Calculations on rhombohedral Al1 F1 O1 in R3m with r²SCAN yield a density ρ of 3.36 g/cm3, a formation energy ΔE_cp relative to the most competing phases of 96 meV/atom and a cohesive energy of 5.90 eV/atom. Measurements on CuInTe2 (I-42d) find a density of 6.02 g/cm³ (chalcopyrite) and a cohesive energy of 2.78 eV per atom (heat of atomization). Calculations on CuInTe2 in I-42d with r2SCAN+rVV10 yield a density ρ of 6.04 g/cm3, a formation energy ΔE_cp relative to the most competing phases of -35 meV/atom and a cohesive energy of 3.28 eV/atom. With r²SCAN, we obtain for KLiMoO4 in P63 a density ρ of 2.84 g/cm3, a formation energy ΔE_cp relative to the most competing phases of 12 meV/atom and a cohesive energy of 5.07 eV/atom. With GGA-PBE, we obtain for tetragonal Al9 Li1 Sc2 in P4/mmm a density ρ of 2.77 g/cm3, a formation energy ΔE_cp relative to the most competing phases of 3 meV/atom, a cohesive energy of 3.73 eV/atom and an electronic DOS g(E_F) of 0.33 per eV per atom. Calculations on La-123 (Ba2LaCu3O7) with r²SCAN yield a density ρ of 6.65 g/cm3, a formation energy ΔE_cp relative to the most competing phases of 3 meV/atom, a cohesive energy of 5.07 eV/atom and an electronic DOS g(E_F) of 0.23 per eV per atom. Calculations on trigonal Al2 Ca1 Si2 in P-3m1 with r²SCAN yield a density ρ of 2.37 g/cm3, a formation energy ΔE_cp relative to the most competing phases of -69 meV/atom, a cohesive energy of 4.08 eV/atom and an electronic DOS g(E_F) of 0.09 per eV per atom. Calculations on orthorhombic Li1 Na1 Se1 in Pnma with r2SCAN+rVV10 yield a density ρ of 3.14 g/cm3, a formation energy ΔE_cp relative to the most competing phases of -20 meV/atom and a cohesive energy of 3.17 eV/atom. With r²SCAN, we obtain for monoclinic Pt2 Rh1 Si1 in C2/m a density ρ of 15.13 g/cm3, a cohesive energy of 5.92 eV/atom and an electronic DOS g(E_F) of 0.74 per eV per atom.